O vacancy decorated with 2 H atoms near the amorphous Al₂O₃/amorphous SiO₂ interface, 0.5 Å into the amorphous SiO2 from interface 1 by HSE06 (remark: one site in one model; a metastable level; the passivant doesn't stay bonded at the defect; a nearby site is lower; a lower state of another sort isn't counted; includes a wider rearrangement of the stack; this method missed its lab check) -> transition level above valence band of amorphous Al2O3 (+2/+1) 4.67 eV